DFT results

With scalar-relativistic ωB97M-V, we obtain for an isolated neutral Sr–Y atom pair (lowest-energy electronic solution found, classical scattering integral over the repulsive part of the pair potential, energy as ECM) (remark: not checked against measurements) a diffusion cross section at 100 eV of 5.19 Å², a diffusion cross section at 300 eV of 3.14 Å², a diffusion cross section at 1000 eV of 1.62 Å² and a diffusion cross section at 3000 eV of 0.840 Å².